{"formula": "lead gallium iodide PbGa2I6", "sg": "No. 146", "xc": "r²SCAN+rVV10", "mean atomic volume [Å³/atom]": 40.4}
{"formula": "Sc-Cu-Zn compound ScCuZn2", "sg": "No. 216", "xc": "r²SCAN", "Sc 3d projected DOS at the Fermi level (states/eV per Sc atom)": 0.86, "Cu 3d projected DOS at the Fermi level (states/eV per Cu atom)": 0.081, "Zn 3d projected DOS at the Fermi level (states/eV per Zn atom)": 0.011}
{"formula": "Na2SO3", "sg": "No. 147", "xc": "r²SCAN", "modulus of elasticity in shear [GPa]": 23.1, "Young's modulus of elasticity [GPa]": 59.6, "Poisson's ratio ν": 0.29, "volumetric mass density [g/cc]": 2.69, "inverse volume compressibility [GPa]": 45.1, "Ranganathan–Ostoja-Starzewski anisotropy index": 0.81, "measured": "density 2.633 g/cm³ (288 K)"}
{"formula": "RbKUCl6", "sg": "P-31c", "xc": "r²SCAN+U", "average partial charge on rubidium by Bader partitioning [e]": 0.90, "average partial charge on potassium by Bader partitioning [e]": 0.88, "average partial charge on uranium by Bader partitioning [e]": 2.45, "average partial charge on chlorine by Bader partitioning [e]": -0.70}
{"formula": "calcium lanthanum vanadium oxide CaLaV2O6", "sg": "No. 6", "xc": "r²SCAN+U", "conduction-band effective mass at 13° from [101] [mₑ]": 0.80, "conduction-band effective mass at 13° from [10−1] [mₑ]": 1.7}
{"formula": "Sc-Mg-Ru-Ir compound Sc5Mg2RuIr2", "sg": "No. 127", "xc": "r²SCAN", "closest Sc–Ir contact distance [Å]": 2.66, "closest Sc–Ru contact distance [Å]": 2.77, "closest Mg–Ir contact distance [Å]": 2.89}
{"formula": "K2TcI4Br2", "sg": "No. 12", "xc": "r²SCAN+rVV10", "per-atom electron population of the occupied Br(4p) states": 5.4, "barycentre of the filled part of the Br 4p band referenced to the valence band edge E_v [eV]": -2.30}
{"formula": "Na6CdBr6Cl2", "sg": "No. 225", "xc": "r²SCAN+rVV10 shifted to the HSE06 gap", "static refractive index n(0)": 1.72, "high-frequency dielectric constant ε_∞": 2.96, "index of refraction at 589 nm": 1.75, "Abbe number V_d": 34, "direct absorption onset at α = 1 μm⁻¹ [eV]": 4.87, "theoretical absorption edge offset above E_g [eV]": 0.29}